DFT results

r2SCAN on r2SCAN+rVV10 geometries predicts that a surface Ge atom (bonded to 4 Ge, and to Mo of the adsorbate; 1.8 Å below the adsorbate-free surface's top heavy atom) beside the adsorbed product of the step MoO2Cl2 → MoO2Cl* + Cl* on clean (100) surface of germanium with p(2×2) ordering of buckled dimers (adsorbate coverage of 0.78 per nm²) (remark: the product may have lower forms) has a ground-state q_Bader(Ge) of -0.23 e and an atoms-in-molecules (AIM) charge on Ge with the core vacancy present and its charge counted of -0.52 e.